Calculated properties

compound & system & theory & remark & isotropic ⁶⁹Ga hyperfine coupling [MHz] & principal ⁶⁹Ga hyperfine value (smallest in size) [MHz] & principal ⁶⁹Ga hyperfine value (middle in size) [MHz] & principal ⁶⁹Ga hyperfine value (largest in size) [MHz] \\
\hline
non-crystalline InGaZnO$_{4}$ & Ga atom (neighbours O at 1.81, 1.85 and 1.87 Å; nearest metal Ga at 3.10 Å; 1.8 Å from the defect) with the most spin in its sphere at an O vacancy (charge +1; the missing O was bonded to 1 In, 1 Ga and 2 Zn; nearest metals Ga at 1.8 Å, Zn at 2.1 Å, Zn at 2.1 Å, In at 2.7 Å and In at 3.2 Å) & LAK on r2SCAN geometries & not checked against measurements; a learned potential made the glass; the isotropic part lacks core polarization; this form is never the stable one in HSE06 & 1226 & 1167 & 1169 & 1342 \\
non-crystalline Ga-Zn oxide of metal composition Ga:Zn = 5:1 & Ga atom (neighbours O at 1.86, 1.89, 1.93, 1.98 and 2.14 Å; nearest metal Ga at 2.73 Å; 2.39 Å from the defect) at an O vacancy holding two H (charge +1; as two H on metals; the missing O was bonded to 2 Ga and 2 Zn; nearest metals Ga at 2.0 Å, Zn at 2.0 Å, Zn at 2.3 Å, Ga at 2.4 Å and Ga at 3.3 Å) & LAK on r2SCAN geometries & a learned potential made the glass; the isotropic part lacks core polarization; this form is never the stable one in HSE06 & -63.0 & -61.4 & -62.3 & -65.3 \\
amorphous In-Ga-Zn oxide (In:Ga:Zn = 1:2:1) & Ga atom (neighbours O at 1.94, 1.96, 2.00, 2.03, 2.07 and 2.12 Å; nearest metal Zn at 2.99 Å; 3.47 Å from the defect) at interstitial H (charge 0; as H on metal; nearest metals Zn at 1.7 Å, Zn at 2.6 Å, Ga at 2.9 Å, Ga at 3.2 Å and Zn at 3.3 Å) & LAK on r2SCAN geometries & a learned potential made the glass; the structure isn't a minimum in HSE06; the isotropic part lacks core polarization; this form is never the stable one in HSE06 & -37.4 & -35.5 & -38.3 & -38.5 \\
non-crystalline Ga$_{2}$O$_{3}$ & Ga atom (neighbours O at 1.84, 1.89, 1.90 and 1.90 Å; nearest metal Ga at 3.18 Å; 4.49 Å from the defect) at an O vacancy (charge +1; the missing O was bonded to 4 Ga; nearest metals Ga at 1.8 Å, Ga at 2.2 Å, Ga at 2.2 Å, Ga at 2.3 Å and Ga at 3.4 Å) & HSE06 on r2SCAN geometries & not checked against measurements; a learned potential made the glass; this method's Ga and In couplings were 30 to 70% too small in two measured radicals; the isotropic part lacks core polarization; this form is never the stable one in HSE06 & 30.7 & 29.1 & 29.5 & 33.5 \\